Computed values

ZrWGe (space group Pnma), (100) surface, 14.0 Å film; r2SCAN+SOC; work function: 3.11 eV
AlY, (001)-oriented film, about 11 Å thick, with In for the outermost Al; r2SCAN; work function: 3.60 eV
ordered HfSe1.2Te0.8, Br(Te) (site 3 of 4) in a sheet, 1 in 8; LDA; work function: 5.01 eV
ScSb3Se4Te2, Cd substituting for Sb (site 3 of 3) in a sheet, 1 in 6; HSE06 (remark: doubtful); work function: 6.15 eV
(010) monoclinic Pt2Se3TaTe3 surface (space group Cm), 3.8 Å film; r2SCAN; work function: 5.50 eV
(100) monoclinic Mo10Ta surface (space group C2/m), 16.8 Å film; r2SCAN+SOC; work function: 3.75 eV
La8PdSn2, (001)-oriented film, about 13 Å thick (on the ordered crystal's own axes), with Sc for the outermost La; r2SCAN; work function: 3.31 eV
(100) orthorhombic BaNi2Si surface (space group Pmmn), 4.0 Å film; LDA; work function: 3.08 eV
(100) tetragonal CoNiPdPt surface (space group I-4m2), 5.6 Å film; PBEsol+SOC; work function: 5.12 eV
(001) monoclinic CrNbTe5 surface (space group P21/m), 20.1 Å film; r2SCAN; work function: 4.62 eV
AuCa4Pt, (001)-oriented film, about 11 Å thick (on the ordered crystal's own axes), with Sr for the outermost Ca; PBEsol; work function: 2.75 eV
(110) Heusler InPd2Sc surface (space group Fm-3m), 6.9 Å film; HSE06; work function: 4.16 eV